First-principles data

1. α-Al2O3, Be dopant on an Al site, charge +2, spin 3/2, about C3 symmetry, nucleus: Be with 3 O at 1.58 Å, part of the defect, 2.84 Å from the atom with the most spin: HSE06 principal ⁹Be hyperfine value (smallest in size) -0.12 MHz, principal ⁹Be hyperfine value (middle in size) 0.43 MHz, principal ⁹Be hyperfine value (largest in size) 0.43 MHz